[r2SCAN meta-GGA] Cr9CoB6 [I4/m]: mean Cr Bader volume = 9.2 Å³, mean Co Bader volume = 9.5 Å³, mean B Bader volume = 9.0 Å³